First-principles data

- ordered CdSe0.5Te0.5 (No. 160), V(Te)^{×}, -1.2% equibiaxial strain in (0001) ∥ cubic {111}, supercell size: 28 atoms, pure elemental reservoirs: PBE defect formation energy 1.78 eV
- Zn3TeO6 (R3), neutral Te vacancy, 40-atom cell, from the pure elements: r²SCAN+D3(BJ)-ATM defect formation energy 12.26 eV
- GaAlO3 (No. 8), V(O)^{×} (next to 3 Al), 30-atom supercell, referenced to the pure elements: PBEsol defect formation energy 6.50 eV
- ordered Ga0.75Al0.25Sb (No. 25), V(Ga)^{×} (site 1 of 2), 32-atom supercell, referenced to the pure elements: PET-OMat-S+D3(BJ) (machine-learned potential) defect formation energy 1.90 eV